With r2SCAN meta-GGA, we obtain for Zr substituting for Hf (6-fold site) in Hf2S2SeTe (space group P3m1) (1 in 8) a density of states within about 0.4 eV of the Fermi energy of 0.170 states/eV per atom.